Compound	Space group	Case	Method	Remark	Surface energy σ [J m⁻²]
indium tungsten oxide In<sub>2</sub>WO<sub>6</sub>	P4<sub>2</sub>/mnm, No. 136	(001) face, film thickness 19.3 Å	DFT (PBE)	-	1.1
Sr-122(101)	I4/mmm, No. 139	film thickness 7.5 Å	DFT-LDA	doubtful: it includes the strain energy of another functional's geometry	1.4
cubic titanium hydride(110)	-	film thickness 10.8 Å	WC	doubtful: it includes the strain energy of another functional's geometry	1.9
thallium sodium fluoride TlNaF<sub>2</sub>	R-3m, No. 166	(11-20) face, film thickness 7.0 Å	PET-MAD-S 1.6 (machine-learned potential)	-	0.3
CdHgSTe(11-20)	R3m, No. 160	film thickness 6.7 Å	PET-OMat-S (machine-learned potential)	-	0.2
zinc-blende AlP	F-43m	(110) surface, 17.4 Å film	r2SCAN meta-GGA	doubtful: it includes the strain energy of another functional's geometry	1.1
indium gallium sulfide InGaS<sub>3</sub>	Cm, No. 8	(010) face, film thickness 7.6 Å	DFT (PBEsol)	doubtful: it includes the strain energy of another functional's geometry	0.2
zirconium disulfide(001)	P2<sub>1</sub>/c, No. 14	film thickness 15.6 Å	DFT (PBE)	doubtful: it includes the strain energy of another functional's geometry	0.8
L12 AuPd<sub>3</sub>(111)	Pm-3m, No. 221	film thickness 6.8 Å	PET-OMat-S (machine-learned potential)	-	1.2
TiS	P63/mmc	(10-10) surface, 8.3 Å film	DFT (PBEsol)	-	1.3
GeSiCSn(11-20)	P3m1, No. 156	film thickness 5.6 Å	MACE-MPA-0 (machine-learned potential)	-	1.0
ThSbTe(100)	P4/nmm, No. 129	film thickness 6.6 Å	r2SCAN meta-GGA	-	0.8
Ru-Ni compound RuNi	R-3m, No. 166	(11-20) face, film thickness 6.5 Å	r2SCAN meta-GGA	-	2.7
barium orthostannate(001)	I4/mmm, No. 139	film thickness 20.2 Å	r2SCAN+rVV10	doubtful: it includes the strain energy of another functional's geometry	0.7
rock-salt ZnO	Fm-3m	(001) surface, 12.8 Å film	DFT (PBE)	doubtful: it includes the strain energy of another functional's geometry	0.5
platinum nickel germanide PtNiGe	I-4m2, No. 119	(100) face, film thickness 9.7 Å	DFT (PBE)	-	1.3